Calculated properties

Within DFT (PBE), cubic perovskite BaZrO3 is found to have an average electronic part of the relative permittivity of 4.867, a n∞ (orientational average) of 2.206 and a birefringence (ne − no) of 0.000. When it is measured, the electronic permittivity is 4.
The (100) facet of BCT-ZnO (5.5 Å film) was studied in DFT (PBE) (remark: doubtful: it includes the strain energy of another functional's geometry), where its surface energy equals 0.58 J/m2.